compound  space group  method  theoretical E$_g$ (direct) [eV]
ordered Si$_{0.75}$Ge$_{0.25}$  Imm2, no. 44  HSE06@PBE  0.985